DFT results

| Formula | Symmetry | Functional | Average distance from the Ru site to its 11 nearest neighbors [angstrom] |
|---|---|---|---|
| Ru2Co2Al7 | C2/m | DFT-r2SCAN | 2.608 |